Calculated properties

With r2SCAN on HSE06 geometries, we obtain for a Mn atom occupying a Ga lattice site (Mn_Ga) in InGaZnO₄ (IGZO) [P2/m] (Ga and Zn ordered in rows, charge +2, spin 1, about Cs symmetry, nucleus: Ga with 5 O at 1.85 to 2.09 Å, 3.35 Å from the atom with the most spin, mean of 2 alike) a ⁶⁹Ga nuclear quadrupole coupling eQV_zz/h of 29.6 MHz and a Voronoi atomic spin population ρ of 0.001 electrons. With PBEsol on r2SCAN+rVV10 geometries, we obtain for a free-standing (001) slab of polar orthorhombic (Pca21) HfO₂ with 6 cation layers (c as the polar axis, each termination takes up 1 HF per cell of area 26 Å², terminations named for their as-cleaved polarity) (remark: not checked against measurements) a bulk energy of the parent phase with respect to monoclinic P21/c bulk of 60.0 meV per cation. Calculations on the reaction RuO4 → RuO3* + O* at a full inhibitor layer of 3-hexyne (bound by hexyne → C6H9* + ½ H2; 3.2 per nm²) on clean (0001) surface of ruthenium (surface cell area 1.57 nm²) with rev-vdW-DF2//r2SCAN+rVV10 (remark: not checked against measurements) yield a reaction energy from the separated reactants to the adsorbed products of -3.13 eV. With GGA-PBEsol, we obtain for the band of the skeletal bend at CH bonded to two C and Hf (mixed with the bend of CH bonded to two C and Hf; skeletal bend at Hf bonded to five C, N and two O; 2 modes per cell) at the reacting site after the step O-H* + O-Hf(C5H5)(NMe2)2* → (O)2Hf(C5H5)(NMe2)* + HNMe2 (earlier: HfCp(NMe2)3 binds at O-H and loses NMe2 as HNMe2) on OH-terminated amorphous SiO₂ (4.1 OH nm⁻²) (1.5 nm² surface cell) (remark: not checked against measurements; one small patch, and a learned potential made the glass; the product may have lower forms; rough, from few k-points) an in-plane infrared intensity I_x + I_y per cell of 8.3 km/mol. With GGA-PBEsol, we obtain for the band of the rock of CH3 bonded to Si (mixed with the antisymmetric Si-C stretch of CH3 bonded to Si; the 2nd highest in wavenumber of 3 such; 2 modes per cell) at the reacting site after the step SiMe3(NMe2) → SiMe3* + NMe2* on bare Si(100), with buckled dimers (p(2×2)) (1.2 nm² cell) (remark: not checked against measurements; the product may have lower forms; rough, from few k-points) an in-plane infrared intensity I_x + I_y per cell of 13 km/mol.